C₁₆H₈N₂ in P-1, triclinic, under 4 GPa pressure by rVV10 → hole effective mass (harmonic mean over directions) 1.735 m0